First-principles data

Within DFT (r2SCAN), S substituting for Ti at the coherent interface of C54 TiSi2(001) with O-terminated α-quartz SiO2(0001) (one solute atom per 0.59 nm², matched at 1:1 surface cells, rotated by 0.1°, SiO2 strained by -2.9% and -3.4%, with a the shortest axis and c the longest) (remark: not checked against measurements; an idealized interface, with no sites tried inside the SiO2; a lower, rearranged form isn't counted; the fracture surfaces are metastable; the host has moments that may be an artifact; the conductor would break within itself first; the bare oxygen-rich face may have a lower form) is found to have a substitutional-solute segregation energy to the TiSi2 fracture surface from bulk TiSi2 (negative for favorable segregation) of -6.36 eV.